{"compound": "Li2GaPTe", "space_group": "P4/mmm, #123", "system": "Ga-site Si, 25% Si substitution", "method": "DFT (PBE)", "remark": "doubtful", "DOS within ~0.4 eV of EF [states/eV per atom]": 0.285}
{"compound": "AlAg3", "space_group": "Pm-3m, #221", "method": "DFT (PBE)", "DOS within ~0.4 eV of EF [states/eV per atom]": 0.304, "ħω_p (directional average) [eV]": 8.264, "mean ρ0 × λ over crystal directions [10⁻¹⁶ Ω m²]": 8.876, "alloy formation energy referenced to the Fm-3m phases of aluminum and silver [meV/atom]": -52.63}
{"compound": "CoZnO2", "space_group": "P-4m2", "system": "neutral O interstitial, 32-atom cell", "method": "vdW-DF-cx", "DOS within ~0.4 eV of EF [states/eV per atom]": 0.500, "cell spin magnetic moment [μ_B]": 0.000, "largest on-site spin moment [μ_B]": 2.258}
{"compound": "RuCuAl4", "space_group": "I422, #97", "system": "Al-site Ga, 1 out of 16", "method": "r2SCAN+rVV10", "DOS within ~0.4 eV of EF [states/eV per atom]": 0.457}
{"compound": "rutile vanadium dioxide", "space_group": "P42/mnm, #136", "system": "vanadium-site Nb, 1 out of 8", "method": "DFT (LDA)", "DOS within ~0.4 eV of EF [states/eV per atom]": 0.623}
{"compound": "In5As2Sb3", "space_group": "R3m", "system": "Mg substituting for In (site 2 of 5), 6.67% Mg", "method": "DFT (r2SCAN)", "remark": "doubtful", "DOS within ~0.4 eV of EF [states/eV per atom]": 0.137}
{"compound": "FeNi2", "space_group": "I4/mmm, #139", "system": "Fe-site Pt, 1 out of 9", "method": "DFT (r2SCAN)", "DOS within ~0.4 eV of EF [states/eV per atom]": 0.779, "spin polarisation of the electronic states near the Fermi level [%]": -58.74, "cell spin magnetic moment [μ_B]": 36.07, "largest on-site spin moment [μ_B]": 3.054}
{"compound": "Ti2GaC MAX phase", "space_group": "P63/mmc", "system": "B substituting for C, 25% B", "method": "DFT (PBEsol)", "DOS within ~0.4 eV of EF [states/eV per atom]": 0.465}